## Ca4FeNi2C5 (C2/m, No. 12)
DFT (PBEsol) results
remark: not the ground state
d_min(Ca–first shell): 2.516 Å
maximum distance from Ca to its first-shell neighbors: 3.156 Å